Simulation summary

We ran r2SCAN-L on orthorhombic TaMnIr₂ in Pmmm, orthorhombic (remark: not the ground state) and found that its density of states within about 0.4 eV of the Fermi energy is 0.724 states/eV per atom and its maximum atom-resolved spin moment is 2.325 Bohr magnetons.